DFT results

Crystal	System	Functional	Remark	Proportion of the band due to the named motion [%]
OH-terminated α-cristobalite SiO2(101) with 4.9 single Si-OH groups per nm²	band of the skeletal bend at CH bonded to two C and Hf (the lower in wavenumber of 2 such; 2 modes per cell) at the reacting site after the step O-H* + Hf(MeCp)2Me(OMe) → O-Hf(MeCp)2(OMe)* + CH4, 1.6 nm² cell	r2SCAN+rVV10	the product may have lower forms	74